DFT results

PBEsol run on TiTaNb2C4 (space group P4mm), (1 1 0) face, thickness t = 4.4 Å finished: surface energy = 1.95 J/m²
r2SCAN+rVV10 run on Ni3S2 (space group R32), (0001) surface, 7.0 Å film finished: density of states within about 0.2 eV of the Fermi level = 0.981 states/eV per atom
LDA run on MgCdSeS (space group Cm) finished: mean electron effective mass = 0.14 electron masses
revPBE run on Nb2V2CN3 (space group Cm), (0 1 0) face, thickness t = 7.6 Å (remark: doubtful: it includes the strain energy of another functional's geometry) finished: surface energy = 2.21 J/m²
PBE run on TiNiCu (space group I4mm), neutral Cu vacancy, 27-atom cell finished: mean outward shift of the defect site's first shell of neighbours = -0.030 Å, largest shift of a host atom = 0.555 Å
PBE+D3 run on SiCO4 (space group Cc), (0 1 0) face, thickness t = 3.9 Å finished: ionization potential = 8.18 eV
MS2 run on In2AlGaO6 (space group R3), neutral Li_i defect, 40-atom supercell, referenced to the pure elements (remark: doubtful: it includes the strain energy of another functional's geometry) finished: formation energy = -0.01 eV
PBE run on B2 IrAl (space group Pm-3m) (remark: doubtful) finished: density of states within about 0.2 eV of the Fermi level = 0.240 states/eV per atom
PBE run on B3 TiC, (1 1 0) face, thickness t = 8.3 Å finished: ionization potential = 3.03 eV
PBEsol run on La8Sn5Pb (space group I-4) finished: formation energy = -0.77 eV per atom
WC run on ordered Ta0.25Nb0.75 (space group Fm-3m), (1 1 0) face, thickness t = 4.7 Å finished: work function = 4.80 eV
MACE-MPA-0+D3(BJ) (machine-learned potential) run on ferroelectric LiNbO3 finished: formation energy = -2.68 eV per atom [lab value: formation enthalpy -1365.2 kJ/mol (hexagonal, 298 K)]
SevenNet-l3i5 (machine-learned potential) run on ordered Ga0.5Al0.5N (space group Cm), B_Ga defect (site 1 of 2), 1 out of 8 finished: substitution energy = 0.65 eV
MEAM (force field) run on Fe2CoMn (space group P4/mmm), (1 1 0) face, thickness t = 3.9 Å finished: surface energy = 1.97 J/m²
LDA run on ordered GeAs0.5P0.5 (space group Cm), 2D sheet, layer number N = 1 finished: ionization potential = 5.59 eV
r2SCAN run on alpha-quartz SiO2 (space group P3_221), (0001) face, thickness t = 18.4 Å (remark: doubtful: it includes the strain energy of another functional's geometry) finished: surface energy = 2.51 J/m² [lab value: SiO2 (quartz, P3121): mean surface energy 0.78 J/m² (powder)]